TiSnSi2O8 (#156)
functional: MACE-MPA-0 (machine-learned potential)
volume per atom: 22 A^3/atom